Simulation summary

crystal	space group	system	functional	remark	energy of substitution [eV]
ThPt2	Fd-3m	La substituting for Th, 1 in 8	GGA-PBEsol	-	-0.14
CdZnO2	P3m1, No. 156	Y_Cd, 1 in 9	PET-OMat-S (machine-learned potential)	-	-5.28
Zr2CS MAX phase	-	Se_S, 1 in 8	PET-OMat-S (machine-learned potential)	-	0.77
L12 Fe3Pt	-	Cu_Pt, 1 in 8	PET-OMat-S (machine-learned potential)	-	0.91
Bi2Sb2SeTe5	-	Sn_Sb in a sheet, 1 in 4	DFT-LDA	doubtful: it includes the strain energy of another functional's geometry	0.10
ScInAl2N4	I-4, No. 82	Si_In, under -1% of biaxial strain in the (001) plane, 1 in 4	GGA-PBE	doubtful: it includes the strain energy of another functional's geometry	-0.58
ZrTi2PtSi4	Pm, No. 6	Ge_Si (site 1 of 4), 1 in 16	revTPSS	doubtful: it includes the strain energy of another functional's geometry	0.62
Ga3AlAs3Sb	Pm, No. 6	Ge_Al, 1 in 4	GGA-PBEsol	doubtful	1.11
CdHgTe2	R3m, No. 160	Ga_Hg, 1 in 7	DFT-LDA	doubtful	0.08
Ir2Zn11	I-43m	Ni substituting for Ir, 1 in 4	GGA-PBE	doubtful: it includes the strain energy of another functional's geometry	0.01
Ga5Al2Sb7	Imm2, No. 44	In_Ga (site 1 of 3), 1 in 10	LAK	doubtful: it includes the strain energy of another functional's geometry	0.00
Ta2F	Fmmm, No. 69	S_F, 1 in 12	SevenNet-0 (machine-learned potential)	doubtful: it relaxed to a cell whose proportions differ from the given one's by over 8%	2.50
HfNbW2C3	R3m, No. 160	Ti_Nb, 1 in 4	GGA-PBE	-	-0.15
MoN	P63/mmc, No. 194	W_Mo (site 1 of 2), under -0.8% of biaxial strain in the (0001) plane, 1 in 16	optB86b-vdW	doubtful: it includes the strain energy of another functional's geometry	0.24
Hf2SeTe3	P3m1	Cl substituting for Se, 1 in 4	TPSS	doubtful: it includes the strain energy of another functional's geometry	-0.32
Li3Cl2Br	P3m1	Se substituting for Br (site 2 of 2), 1 in 8	DFT-LDA	doubtful: it includes the strain energy of another functional's geometry	3.27